Calculated properties

B3LYP-D4/C-PCM predicts that the second transition state for cleavage of the Si–N bond in the SiCN cluster model Si(NH2)3-NHCH3 by OH⁻ in water (3 further explicit waters, etchant at 1 mol/L, associative path; at this point: H transfer) has a silicon–nitrogen separation along the bond to the leaving group of 1.928 Å and an absolute value of the imaginary frequency of 732 1/cm.
B3LYP-D4/C-PCM predicts that the third intermediate in the aqueous cleavage of the Si-N bond of Si(OH)2F-NHSiH3 (a cluster model of silicon nitride) by water (3 further explicit waters, in pure water, associative path; at this point: adduct) has a silicon–nitrogen separation along the bond to the leaving group of 1.962 Å.
B3LYP-D4/C-PCM predicts that the first Si-N cleavage intermediate (silicon nitride cluster model Si(NH2)3-NHSi(OH)3, etching species HF2⁻, aqueous) (3 further explicit waters, etchant at 1 mol/L, associative path; at this point: adduct) has a silicon–nitrogen separation along the bond to the leaving group of 1.748 Å, a silicon–fluorine distance in the new bond of 1.731 Å and an angle between the newly bound group and the leaving group at the reaction center of 91 °.
B3LYP-D4/C-PCM gives the first intermediate in the aqueous cleavage of the Si-N bond of Si(NH2)2(OH)-NH2 (a cluster model of silicon nitride) by OH⁻ (3 further explicit waters, etchant at 1 mol/L, associative path; at this point: adduct) a silicon–nitrogen separation along the bond to the leaving group of 1.788 Å.
B3LYP-D4/C-PCM predicts that the fifth intermediate in the aqueous cleavage of the Si-N bond of Si(NH2)3-NH2 (a cluster model of silicon nitride) by HF with acetic acid (3 further explicit waters, etchant at 1 mol/L, its parts already together, associative path; at this point: adduct) has a silicon–nitrogen separation along the bond to the leaving group of 1.946 Å.
B3LYP-D4/C-PCM gives the transition state of the first step of aqueous silicon–nitrogen bond cleavage by H2SO4 in the silicon nitride model compound Si(NH2)2(OH)–NHSiH3 (3 further explicit waters, etchant at 1 mol/L, its parts already together, associative path; at this point: Si-O forms and H transfer) a silicon–nitrogen separation along the bond to the leaving group of 1.691 Å, an absolute value of the imaginary frequency of 98 1/cm, a length of the forming Si–O bond of 2.629 Å and an entering group–reaction centre–leaving group angle of 79 °.
B3LYP-D4/C-PCM gives the second intermediate formed during Si–N scission of the Si3N4 model cluster Si(NH2)2F-NHSiH3 by HF2⁻ in water (1 further explicit water, etchant at 1 mol/L, associative path; at this point: adduct) a silicon–nitrogen separation along the bond to the leaving group of 1.729 Å.
B3LYP-D4/C-PCM predicts that the sixth transition state in the aqueous cleavage of the Si-N bond of Si(NH2)2F-NHSiH3 (a cluster model of silicon nitride) by acetic acid (3 further explicit waters, etchant at 1 mol/L, associative path; at this point: H transfer) has a silicon–nitrogen separation along the bond to the leaving group of 1.962 Å and an absolute value of the imaginary frequency of 994 1/cm.
B3LYP-D4/C-PCM predicts that the first intermediate in the aqueous cleavage of the Si-N bond of Si(NHSiH3)2(OH)-NHSiH3 (a cluster model of silicon nitride) by HF with H3PO4 (3 further explicit waters, etchant at 1 mol/L, its parts already together, associative path; at this point: adduct) has a silicon–nitrogen separation along the bond to the leaving group of 1.752 Å.
B3LYP-D4/C-PCM gives the second transition state in the aqueous cleavage of the Si-N bond of Si(SiH3)(NH2)2-NHSiH3 (a cluster model of silicon-rich nitride) by acid hydrolysis with H3O⁺ (3 further explicit waters, etchant at 1 mol/L, associative path; at this point: H transfer) a silicon–nitrogen separation along the bond to the leaving group of 1.738 Å and an absolute value of the imaginary frequency of 272 1/cm.
B3LYP-D4/C-PCM predicts that the third transition state in the aqueous cleavage of the Si-N bond of Si(CH3)(NH2)2-NHSiH3 (a cluster model of SiCN) by water (helped by H3PO4) (3 further explicit waters, etchant at 1 mol/L, associative path; at this point: H transfer) has a silicon–nitrogen separation along the bond to the leaving group of 1.825 Å and an absolute value of the imaginary frequency of 820 1/cm.
B3LYP-D4/C-PCM gives the first transition state in the aqueous cleavage of the Si-N bond of SiF3-NHSiH3 (a cluster model of silicon nitride) by F⁻ (1 further explicit water, etchant at 1 mol/L, associative path; at this point: Si-F forms) a silicon–nitrogen separation along the bond to the leaving group of 1.661 Å, an absolute value of the imaginary frequency of 78 1/cm, a length of the forming Si–F bond of 2.857 Å and an entering group–reaction centre–leaving group angle of 66 °.